TiN [P-6m2], lattice fixed to that of MoN by SevenNet-l3i5 (machine-learned potential) -> incompressibility 224 GPa; vs measured: unstrained TiN (rock-salt, Fm-3m): bulk modulus 318 GPa
Mg6AgGa2 [P-62m] by DFT-r2SCAN -> incompressibility 53 GPa
LiAg3HfTe4 [P-43m] by DFT-r2SCAN -> incompressibility 29 GPa
GeGaBiSe [P3m1], lattice fixed to that of GeGaSbSe by r2SCAN+D3(BJ) -> incompressibility 34 GPa
InSbSe2 [P4/mmm] by DFT-r2SCAN (remark: doubtful: the cell is unstable against strain in DFT) -> incompressibility 60 GPa
KGeBiI6 [P312] by PET-OMat-S+D3(BJ) (machine-learned potential) -> incompressibility 14 GPa
Mn4FePtCo4 [P4mm] by DFT-r2SCAN -> incompressibility 178 GPa
In2Ga3P4Sb [Cm] by PET-MAD-S 1.6 (machine-learned potential) -> incompressibility 66 GPa
TaPtS3Se [P3m1] by r2SCAN+rVV10 -> incompressibility 46 GPa
InAlS2 [Cm] by DFT-r2SCAN -> incompressibility 23 GPa
BaMgAg2As2O8 [P-3] by DFT-r2SCAN -> incompressibility 91 GPa
RbKMg2BiSb [Aem2] by SevenNet-0 (machine-learned potential) -> incompressibility 17 GPa
Ta3PbC [Cmcm] by DFT-PBEsol -> incompressibility 158 GPa
HfZr3Zn2Al6 [R3m] by PET-OMat-S (machine-learned potential) -> incompressibility 113 GPa
GdZnSi [P-6m2] by DFT-PBEsol -> incompressibility 90 GPa
chalcopyrite AuInTe2 by DFT-PBEsol -> incompressibility 50 GPa
TaVNi4 [Pmmn] by PET-OMat-S (machine-learned potential) -> incompressibility 203 GPa
WRuNi2 [I4/mmm] by DFT-PBEsol -> incompressibility 292 GPa
Li2SiSeO6 [R3] by DFT-r2SCAN -> incompressibility 111 GPa
Hg3BeS4 [R3m] by PET-OMAD-S (machine-learned potential) -> incompressibility 61 GPa
LaAu2O4 [I41/a] by SevenNet-l3i5 (machine-learned potential) -> incompressibility 128 GPa
Sr2CdO3 [I4/mmm] by vdW-DF-C09 -> incompressibility 108 GPa
In3Te2S2 [C2/m] by MACE-MPA-0 (machine-learned potential) -> incompressibility 33 GPa
NbNi7 [Fm-3m] by DFT-PBEsol -> incompressibility 227 GPa